Formula, Symmetry, Theory, Atomic volume [Å3/atom]
Hf2PtS3Se3, Cm, rVV10, 22.9
Fe5Co3Pt2, P4/mmm, DFT (PBEsol), 12.0
AgCuF6, R-3, SevenNet-0+D3(BJ) (machine-learned potential), 13.0
Pd2Zn5, P4/mbm, r2SCAN meta-GGA, 14.9
La2Sc2N2O3, Cm, MACE-MPA-0+D3(BJ) (machine-learned potential), 15.4
Fe2PtCo4Ni2, C2/m, MACE-MPA-0 (machine-learned potential), 11.8
Zr2Pt2GaAl, Amm2, PET-OMAD-S (machine-learned potential), 16.8
Al5NAs4, Cm, HSE06 hybrid DFT, 19.7
La5Ir2Zn5, C2/m, DFT (PBEsol), 23.8
In3Al3GaP2As5, Cm, r2SCAN meta-GGA, 24.4
Li2Sr2AsP, Pmc21, PET-OMAD-S (machine-learned potential), 21.7
HfTiSi4, F222, PET-OMAD-S (machine-learned potential), 14.9
TiFeAs, P-62m, HSE06 hybrid DFT, 13.0
H2CoO2, P-3m1, r2SCAN+rVV10, 7.6
LaFI2, P63/mmc, BLYP+D3(BJ), 30.4
Mg2ZnV2O8, C2/m, HISS, 10.9
Mg3Ru2PtSn3, P-62m, r2SCAN meta-GGA, 17.7
Ba2HgAs2, Cmc21, MACE-MPA-0 (machine-learned potential), 33.6
ScInSe2, R-3m, HSE06 hybrid DFT, 25.6
Ni4BC, I422, HSE06 hybrid DFT, 8.4
HfAuAl, P-6m2, MS1, 17.7
W2Pt3Pd, Pmm2, r2SCAN meta-GGA, 15.1
MgCd2Se3, C2/m, DFT (PBEsol), 21.7
CeRuSn, C2/m, r2SCAN+rVV10, 22.5